Within DFT (PBEsol), the AgCuLa2Si2 (11-20) surface in No. 187 (thickness t = 6.4 Å) is found to have an electronic density of states near the Fermi level (within about 0.2 eV) of 0.819 states/eV per atom.
the anatase-type O2Zr (110) surface (thickness t = 7.1 Å) was studied in revPBE, where its IP equals 5.77 eV.
the AlN (110) surface in No. 216 (thickness t = 4.6 Å) was studied in HSE06@PBE, where its IP equals 6.10 eV. As measured, AlN (P63mc) has an ionisation energy of 9.5 eV (air-exposed epitaxial film, unchanged after sputter and anneal, synchrotron ARUPS).
A neutral vacancy on the Mo sublattice in MoS4Sn in No. 187 (+2.4% biaxial (0001) strain, 24-atom supercell, elemental reference states) was studied in DFT-LDA (remark: doubtful), where its formation enthalpy equals 5.24 eV.
Within PET-OMAD-S (machine-learned potential), C3GeSn4 in No. 215 is found to have an incompressibility of 99 GPa.
The (010) surface of In2Ga3P5 in Cm (8.0 Å film) was studied in HSE06@PBE, where its calculated energy gap equals 2.02 eV. As measured, Ga0.6In0.4P (alloy, F-43m) has an optical gap of 1.85 eV (approximate, 3.5-4 nm film made by ion implantation on GaP(111), optical absorption).
Within PBE+D3(BJ), a sheet of NbWO4 in Cm (1 layer) is found to have an average distance from each atom to its closest neighbor of 2.036 Å, a height difference Δz between the highest and lowest atoms of 2.400 Å, a lattice parameter a of 2.892 Å and a length of lattice vector b of 5.030 Å.
Within TPSS, TaPO5 in C2/c (remark: doubtful: it includes the strain energy of another functional's geometry) is found to have a formation energy per atom of -2.56 eV/atom.
N3V2 in No. 164 was studied in DFT-LDA, where its electronic density of states near the Fermi level (within about 0.4 eV) equals 0.467 states/eV per atom.
Within DFT (PBEsol), Sb4Se3Te3 in No. 12 is found to have a minimum nearest-neighbour distance of 2.792 Å.
Within optB86b-vdW, C in No. 166 is found to have a lowest zone-center optical phonon frequency (negative if imaginary) of 21.28 cm^-1.
Within PBE+D3(BJ), a 2D sheet of AlAuSe2 in No. 31 (4-layer stack) is found to have a cleavage energy of 0.43 J m-2.
the C2/c FeO3Si clinopyroxene (001) surface (thickness t = 7.5 Å) was studied in r²SCAN+rVV10 (remark: doubtful: the gap is so narrow that the bands may be crossed or inverted), where its calculated energy gap equals 0.02 eV.
A neutral Si vacancy in beta-Si3N4 in P63/m (28-atom cell, Si-rich) was studied in DFT (PBEsol), where its formation enthalpy equals 11.91 eV.
A neutral vacancy on the Pd sublattice in pyrite-type PdSe2 (Pd-rich environment, 24 atoms per supercell) was studied in vdW-DF-C09 (remark: doubtful: it includes the strain energy of another functional's geometry), where its formation enthalpy equals 0.60 eV.
The (100) surface of Ni3Fe in Pmmn (4.1 Å film) was studied in PET-OMat-S (machine-learned potential), where its surface energy equals 2.03 J m-2.
Within r2SCAN meta-GGA, Hg2Mg2STe3 in No. 25 is found to have a calculated energy gap of 0.85 eV.
Within MACE-MPA-0 (machine-learned potential), a neutral vacancy on the N sublattice (site 3 of 3) in CHfN3Ti3 in No. 160 (vs. pure elements, 32 atoms/cell) is found to have a formation enthalpy of 2.78 eV.
A neutral vacancy on the N sublattice in theta-NTa in No. 187 (N-rich environment, 36 atoms per supercell) was studied in DFT (PBE) (remark: doubtful: it includes the strain energy of another functional's geometry), where its formation enthalpy equals 5.16 eV.
Within DFT (PBEsol), a (001) film of PbSe (about 9 Å thick, with Mg for the outermost Pb) is found to have a calculated direct band gap of 0.702 eV.
SZn in No. 44 was studied in r2SCAN meta-GGA, where its density ρ equals 4.141 g/cm3, its average distance from each atom to its closest neighbor equals 2.332 Å and its average nearest-neighbor distance around S (CN = 4) equals 2.332 Å. Experiment gives SZn (wurtzite, P63mc) a density of 4.09 g/cm³ (natural mineral).
Within r2SCAN meta-GGA, the CuPt-ordered AsIn2P (11-20) surface (thickness t = 6.3 Å) is found to have an average distance from each atom to its closest neighbor of 2.562 Å, a film thickness measured between the outermost atomic centers of 4.832 Å and a minimum nearest-neighbour distance of 2.516 Å.
AsIn4P3 in No. 215 was studied in MACE-MPA-0 (machine-learned potential), where its transverse elastic wave velocity in the polycrystal equals 2.353 km s⁻¹ and its elastic-constant Debye temperature TD equals 260.3 K.
A (001)-cut slab of CrO2 (~7 Å thick) was studied in r²SCAN+rVV10, where its CBM depth below vacuum equals 6.33 eV.